First-principles data

When In₃HgPt₂Y₃ (P6̄2m) is calculated with DFT-r2SCAN, the magnetic moment is 0.00 Bohr magnetons per atom.